DFT results

[r2SCAN+rVV10] one Ir atom on free-standing monolayer 1T-PtS2 with two S vacancies, one in each face and as close as they can be (remark: this method missed its lab check; the empty opening is metastable): energy at the penetration transition state, referenced to the free atom = -4.03 eV, transition-state energy for passing through the sheet, relative to bulk Ir = 3.56 eV, ETS for penetration vs. adatom on the pristine sheet = -0.47 eV
[r2SCAN+rVV10] single Li atom on freestanding pristine monolayer 1T-ZrS2 (remark: this method missed its lab check; may not be converged): energy at the penetration transition state, referenced to the free atom = 0.63 eV, transition-state energy for passing through the sheet, relative to bulk Li = 2.25 eV
[r2SCAN+rVV10] Li single atom + 2 V_S2 (adjacent columns) in free-standing 1H-WS2 monolayer (remark: this method missed its lab check; the top is a crossing of two electronic states): energy at the penetration transition state, referenced to the free atom = 0.34 eV, transition-state energy for passing through the sheet, relative to bulk Li = 1.96 eV, ETS for penetration vs. adatom on the pristine sheet = 1.79 eV
[r2SCAN+rVV10] single W atom on freestanding pristine monolayer 1T-TiS2 (remark: this method missed its lab check): energy at the penetration transition state, referenced to the free atom = -4.64 eV, transition-state energy for passing through the sheet, relative to bulk W = 3.72 eV
[r2SCAN+rVV10] one Ti atom on free-standing monolayer h-BN with a single N vacancy (remark: this method missed its lab check): energy at the penetration transition state, referenced to the free atom = -0.98 eV, transition-state energy for passing through the sheet, relative to bulk Ti = 3.90 eV, ETS for penetration vs. adatom on the pristine sheet = -0.14 eV
[RPBE on r2SCAN+rVV10 geometries] one Ti atom on free-standing monolayer 1H-MoTe2 with one Mo vacancy (remark: the same calculation in r2SCAN+rVV10 missed its lab check; the top is a crossing of two electronic states): energy at the penetration transition state, referenced to the free atom = -3.61 eV, ETS for penetration vs. adatom on the pristine sheet = -2.17 eV
[HSE06+rVV10 on r2SCAN+rVV10 geometries] one Hf atom on suspended single-layer 1T-PtS2 with a closest-spaced pair of V_S, one per face (remark: the same calculation in r2SCAN+rVV10 missed its lab check; may not be converged; the empty opening is metastable): energy at the penetration transition state, referenced to the free atom = -7.87 eV, ETS for penetration vs. adatom on the pristine sheet = -1.96 eV
[RPBE on r2SCAN+rVV10 geometries] single Mo adatom on free-standing pristine monolayer 1H-WSe2 under 4% biaxial tensile strain (remark: the same calculation in r2SCAN+rVV10 missed its lab check; may not be converged): energy at the penetration transition state, referenced to the free atom = -0.07 eV